Simulation summary

* Ca2Ta2VO8 [C2/c]: r²SCAN+U hole effective mass along the b axis 8.8 m0, hole effective mass along [001] 26 m0
* Cu1 In1 P2 Se6 [P-31c, no. 163]: r²SCAN+rVV10 in-plane (ab) hole effective mass 2.9 m0, hole effective mass along [001] 2.1 m0
* As2 Co3 O8 [P2_1/c, no. 14]: r²SCAN+U effective mass of holes at 8° to the a-axis 3.2 m0, hole eff. mass (8° from ab-plane normal) 6.3 m0, hole effective mass along the b axis 20 m0
* Cr1 Cs1 O6 Os1 [P312, no. 149]: DFT (r2SCAN) in-plane (ab) hole effective mass 2.1 m0